Computed values

DFT (PBEsol) predicts that MgIr2Ga (P4/mmm) (-1.5% biaxial strain in the (100) plane) has a lowest optical phonon at the zone centre (negative if imaginary) of 83.23 cm⁻¹.
hybrid DFT (HSE06) gives LaSb$_{2}$O$_{4}$I (#123) a lowest optical phonon at the zone centre (negative if imaginary) of -39.84 cm⁻¹.
DFT (r2SCAN) gives CaSc2Ni3 (P4/mmm) a lowest optical phonon at the zone centre (negative if imaginary) of 78.63 cm⁻¹.
hybrid DFT (HSE06) predicts that Ir$_{2}$NiTa (#119) has a lowest optical phonon at the zone centre (negative if imaginary) of 46.02 cm⁻¹.